Computed values

Within ωB97X-D3(BJ), the gas-phase insertion WF6 + GeH2 → W(GeH2F)F5 is found to have a separation in the product of the tungsten and fluorine atoms whose bond was cleaved of 3.58 Å, a product Mayer bond order for the broken tungsten–fluorine bond of 0.03, a r_W–Ge (new bond, product geometry) of 2.60 Å, a product Mayer bond order for the newly created W–Ge bond of 0.90, a r_Ge–F (new bond, product geometry) of 1.74 Å and a product Mayer bond order for the newly created Ge–F bond of 0.93.